First-principles data

* diamond cubic Si (Fd-3m), Re on Si's site, charge -1, no free-carrier scattering, 1e20 defects/cm³: PBEsol (partly with r²SCAN force constants) + T-matrix and Boltzmann transport (remark: the same calculation in r2SCAN missed its lab check on dopants that give free carriers; from a small supercell, whose images affect the defect strongly) lattice thermal conductivity κL at 300 K in the mass-only approximation for defect scattering 51.7 W m-1 K-1, lattice thermal conductivity at 300 K with defect scattering from force-constant changes only 96.8 W m-1 K-1